## amorphous In-Ga-Zn oxide (In:Ga:Zn = 2:1:1), In atom (with a share of the trapped electrons; neighbours O at 2.07, 2.11 and 2.20 Å; nearest metal Zn at 2.63 Å; 4.41 Å from the defect) at interstitial H (charge -1; as a hydroxyl; nearest metals In at 2.5 Å, Zn at 2.6 Å, Ga at 2.6 Å, In at 2.6 Å and In at 3.0 Å)
r2SCAN results
remark: a learned potential made the glass; it may ionize in a larger cell; metals trap two of the electrons, and in HSE06 such forms are almost never as stable as charge +1; includes a lasting rearrangement of the glass
number of s electrons gained within the atom's sphere on introducing the defect: 0.17